Simulation summary

compound	space group	theory	electron effective mass m* [m_0]
Ga4Se3S	P3m1, no. 156	LDA	0.14